Simulation summary

Compound	Case	Method	Remark	Harmonic frequency [1/cm]
otherwise H-covered Si(110)	band of the wag of AsH2 bonded to Si (one mode per cell) at the reacting site after the step AsH3(g) → AsH2* + H* (at two bonded surface atoms (bare Si and bare Si)), 1.3 nm² cell	rev-vdW-DF2	the product may have lower forms	561